compound	symmetry	case	functional	largest spin moment on one atom [μB]
TiBiSe<sub>2</sub>	P-6m2	neutral point defect Ti<sub>Bi</sub>, supercell of 36 atoms	HSE06 hybrid DFT	1.626